Calculated properties

amorphous WO3 with 4.1 OH per nm² (a model of tungsten's native oxide), reaction C6H11O* + H2O → C6H12O + OH* at a full inhibitor layer of 3-hexyne (bound by hexyne + H* → C6H11*; 2.7 per nm²), 1.46 nm² cell | r2SCAN+rVV10 (remark: this method missed its lab check on layers' densities and losses; one patch of a glass that a learned potential made) | energy barrier with respect to the adsorbed state: 1.57 eV | transition-state energy referenced to the reactants at infinite separation: 1.12 eV | energy change of reaction from isolated reactants to adsorbed products: 0.04 eV | ΔE, separated reactants → separated products: 0.48 eV | desorption energy of the gaseous by-product: 0.44 eV
bare (110) face of molybdenum, reaction HfCp2Me2 → HfC6H8* + C5H5* + CH3* (in which further bonds part too; HfCp2Me2 = bis(cyclopentadienyl)dimethylhafnium), surface cell area 1.12 nm² | rev-vdW-DF2//r2SCAN+rVV10 (remark: r2SCAN+rVV10 missed its lab check on barriers; a higher saddle may lie on the way; other bonds change too; the adsorbed molecule has a nearly broken bond; the saddle covers only part of the step) | energy barrier with respect to the adsorbed state: 0.14 eV